Computed values

bare Ru(0001), reaction HfCp(NMe2)3 → Hf(C5H5)(NMe2)2* + NMe2* (HfCp(NMe2)3 = (cyclopentadienyl)tris(dimethylamido)hafnium) at a full inhibitor layer of 1-hexyne (bound by BuCCH → C6H9* + ½ H2; 6.3 per nm²), less one molecule per cell,, 1.57 nm² cell, gas at 10 Pa by transition-state theory on optB88-vdW//r²SCAN+rVV10 (remark: not checked against measurements; a structure isn't fully relaxed; a surface atom is drawn up, over an unknown barrier; from a constrained structure, not a true saddle; the final products' energy is unknown; with estimated vibrations) => log10 of the net rate per site in s⁻¹ at 150 °C, ignoring competing reactions -78.0, log10 of the net rate per site in s⁻¹ at 250 °C, ignoring competing reactions -64.5, log10 of the net rate per site in s⁻¹ at 350 °C, ignoring competing reactions -55.2
substitutional silicon (Si_In) near the interface in an amorphous HfO₂-on-In₂O₃ stack, both layers amorphous, d_int = 3.1 Å (in a-In₂O₃, from interface #1) by HISS (remark: one site in one model; a metastable level in HSE06; the glass itself may hold the carrier; includes a wider rearrangement of the stack; the same calculation in HSE06 missed its lab check) => +3/+2 CTL referenced to the VBM of amorphous In₂O₃ 2.50 eV